Computed values

PBEsol+DMFT gives a P_S center (site 1 of 8) in Hf₂ZrNbS₈ (P3m1, #156) (1 out of 24) a maximum long-time d-shell magnetic moment in the paramagnetic phase of 0.286 Bohr magnetons and a max. instantaneous d moment of 1.690 Bohr magnetons.
HSE06 gives a Ni_Cr center (site 2 of 3) in Cr₅B₆ (Cmmm, #65) (1 out of 20) a substitutional energy of -0.01 eV.
PBEsol predicts that RuRhPt₂Al₄ (P4mm, #99) has a density of states N(E) averaged over approximately EF ± 0.4 eV of 0.290 states/eV per atom.
r2SCAN+D3(BJ) gives an atomically thin sheet of MgV₂Cl₆ (C2/m, #12) (number of layers: 2) (remark: not the ground state) a cleaving energy of 0.24 J/m².
TM predicts that a Cu_Ni center in NbNi₂Si₂ (I4/mmm, #139) (1 out of 10) (remark: doubtful: it includes the strain energy of another functional's geometry) has a substitutional energy of 0.78 eV.
PBEsol predicts that Ti3MoNi2 (P4/mmm) has a frequency of the lowest Γ-point optical mode (negative values denote imaginary frequencies) of 86.78 1/cm.
LDA predicts that Ta2Nb2Ir5 (Immm) (remark: doubtful: it includes the strain energy of another functional's geometry) has an E_form of -0.53 eV per atom.
SCAN0 predicts that a neutral Vac_Te center (site 5 of 8) in Cd₃Hg₅Te₈ (Cm, #8) (periodic cell with 32 atoms) has a calculated widest band gap in the vicinity of the Fermi level of 1.448 eV and a calculated occupied-unoccupied gap of 1.448 eV.
HSE06 predicts that SnSeO₅ (C2/c, #15) has a calculated bandgap energy of 3.79 eV.
PET-OMAD-S (machine-learned potential) gives Mg2InN (P63/mmc) an E_form of -0.54 eV per atom.
As measured, bulk Cu2O (Pn-3m) has a band gap of 2.2 eV (0 K). HSE06 gives a (311)-oriented surface of cuprite (Cu₂O) (film thickness 5.1 Å) a calculated minimum vertical band gap of 2.055 eV.
optB88-vdW gives Ca2InBi5 (I4/mmm) a density of states N(E) averaged over approximately EF ± 0.4 eV of 0.515 states/eV per atom.
PBEsol gives a Rh_Mg center in chalcopyrite MgSiAs₂ (I4̄2d, #122) (1 out of 16) a substitutional energy of 1.97 eV.
r2SCAN gives a (010)-oriented CuAsTe₃ surface (Cmc2₁, #36) (film thickness 9.3 Å) a nearest-neighbor distance averaged over all atoms of 2.564 Å, a vertical distance between the film's topmost and bottommost nuclei of 8.309 Å and a closest atom–atom distance of 2.545 Å.
r2SCAN gives Cu substituting for Rh in TaRh2Zn (I4/mmm) (1 in 16) a density of states N(E) averaged over approximately EF ± 0.4 eV of 0.366 states/eV per atom.
HSE06 gives a (100)-oriented Mg₂LaPd₂ surface (I4/mmm, #139) (film thickness 4.1 Å) a calculated bandgap energy of 0.00 eV.
HSE06 gives a (110)-oriented YTaN₂O surface (Pmc2₁, #26) (film thickness 6.3 Å) a nearest-neighbor distance averaged over all atoms of 1.997 Å, a vertical distance between the film's topmost and bottommost nuclei of 6.578 Å and a closest atom–atom distance of 1.852 Å.
HSE06 predicts that SnGe3 (C2) (remark: doubtful: it includes the strain energy of another functional's geometry) has an E_form of 0.04 eV per atom.
HSE12 gives a (112̄0)-oriented Y₂AuCuSi₂ surface (P6̄m2, #187) (film thickness 4.2 Å) a calculated minimum vertical band gap of 0.897 eV.
MACE-MPA-0+D3(BJ) (machine-learned potential) predicts that Zr substituting for Sc in ScBr2I (C2/m) (1 in 8) has a substitutional energy of 1.34 eV.
PBEsol predicts that NaO3 (Imm2) has a density of states N(E) averaged over approximately EF ± 0.2 eV of 0.361 states/eV per atom and a Fermi velocity averaged over the Fermi surface of 2.107 10⁵ m/s.
mBEEF predicts that Ni3RhAl8 (Pm-3m) has an E_form of -0.57 eV per atom.
LDA predicts that a (101̄0)-oriented Mn₂Ge surface (P6₃/mmc, #194) (film thickness 14.2 Å) (remark: doubtful: it includes the strain energy of another functional's geometry) has a surface energy σ of 2.42 J/m².
HISS+SOC gives ZrAuGa (F-43m) a calculated bandgap energy of 0.80 eV.
r2SCAN gives TiW6 (R-3m) an a-axis lattice constant of 4.471 Å and a c lattice constant of 19.19 Å.
PBEsol predicts that RbMgBi (P4/nmm, #129) has an average electron effective mass of 0.06 m0.
PBEsol predicts that the (110) surface of YScCu (I4mm) (9.4 Å film) has a density of states N(E) averaged over approximately EF ± 0.2 eV of 1.234 states/eV per atom.
PBEsol+DMFT predicts that a (101)-oriented FeBi₂ surface (I4/mcm, #140) (film thickness 10.9 Å) has a maximum long-time d-shell magnetic moment in the paramagnetic phase of 2.283 Bohr magnetons and a max. instantaneous d moment of 2.552 Bohr magnetons.
HSE06 predicts that a (11-20) film of Ta2Nb2C3 (about 8 Å thick (on the ordered crystal's own axes), with V for the outermost Ta) has a density of states N(E) averaged over approximately EF ± 0.2 eV of 0.329 states/eV per atom, a DOS spin polarization near EF of 10.62 % and a maximum local spin moment of 1.271 Bohr magnetons.
HISS predicts that a Sr_Nb center (6-fold site) in Nb₃Si₂ (P4/mbm, #127) (1 out of 18) has a density of states N(E) averaged over approximately EF ± 0.4 eV of 0.352 states/eV per atom.
PBEsol+DMFT gives a (101̄1)-oriented Mn₃Ge₂ surface (R3̄m, #166) (film thickness 8.4 Å) a maximum long-time d-shell magnetic moment in the paramagnetic phase of 2.000 Bohr magnetons, a max. instantaneous d moment of 2.718 Bohr magnetons and a quasi-particle mass in units of the bare band mass of 2.962.
sX-LDA predicts that Cd₂HgSe₂Te (Cm, #8) has a calculated widest band gap in the vicinity of the Fermi level of 0.547 eV and a calculated occupied-unoccupied gap of 0.547 eV.